Computed values

Hf2ZrTiO8 in C222 (+1.5% biaxial strain in the (001) plane, other dimensions held) was studied in HSE06, where its calculated smallest direct gap equals 4.571 eV.
cubic BiZrBaNaO6 in F-43m, #216 (+1% biaxial strain in the (001) plane) was studied in PET-OMat-S (machine-learned potential), where its energy relative to the unstrained cell equals 2.728 meV/atom and its mean in-plane stress, positive in tension equals 2.858 GPa.
fluorite-type PtSn2 in Fm-3m was studied in PET-OMat-S (machine-learned potential), where its lowest optical phonon at the zone centre (negative if imaginary) equals 114.1 cm⁻¹.
tetragonal ordered Mg0.25Cd0.25Zn0.5O in P4mm, #99 was studied in rev-vdW-DF2, where its volume equals 13 Å³ per atom.
beta-gallium nitride was studied in r2SCAN, where its calculated smallest direct gap equals 2.124 eV. Experiment gives it a band gap of 3.3 eV (zincblende, low temperature).
cubic CoGe (cobalt monogermanide) in Pm-3m, #221 was studied in PBEsol, where its density of states within about 0.2 eV of the Fermi level equals 0.794 states/eV per atom, its mean Fermi velocity equals 3.137 10⁵ m/s, its spin polarisation near the Fermi level equals -47.49 %, its shear modulus (Hill average) equals 32.62 GPa, its Young's modulus (Hill average) equals 92.11 GPa and its elastic constant C11 equals 210.3 GPa.
B20 nickel monosilicide (-1% uniaxial strain along [001]) was studied in PBEsol, where its density of states within about 0.2 eV of the Fermi level equals 0.330 states/eV per atom, its energy relative to the unstrained cell equals 0.327 meV/atom and its uniaxial stress, positive in tension equals -0.973 GPa.
orthorhombic ordered Ge1.5Si1.5N4 in Imm2, #44 was studied in HSE06@PBE, where its calculated smallest direct gap equals 3.265 eV.